Simulation summary

With r2SCAN, we obtain for K2SbB3O8 (P21/c) a mean electron mass of 0.74 electron masses.

Calculations on C18H21N (P-1) with r2SCAN+rVV10 yield a mean electron mass of 14.00 electron masses.

With r2SCAN+U, we obtain for Ca3V5O12 (C2/c) a mean electron mass of 7.10 electron masses.

Calculations on C2H8Co3O10S2 (P21/c) with r2SCAN+rVV10 yield a mean electron mass of 36.00 electron masses.